Simulation summary

When cubic AlRuVTi (F-43m, cubic) is calculated with DFT-r2SCAN, the magnetic moment per atom is 0.64 μB/atom.
We ran DFT-r2SCAN on Ag3VO4 (P21212) and found that its density is 6.45 g/cm^3, its energy above the convex hull of competing phases is 42 meV atom⁻¹ and its cohesion energy is 4.30 eV/atom.